{"formula": "CuAl", "sg": "C2/m, monoclinic", "case": "off-center substitutional N at the Cu site, Cu site, Wyckoff position 4i, nearest neighbor Al at 2.38 Å, β = 125°", "xc": "RPBE + defect scattering theory", "remark": "not checked against measurements; another form may be the real one; another form has nearly the same energy", "isotropic average of the dilute-limit defect resistivity per at.% [μΩ cm per at.%]": 19.0}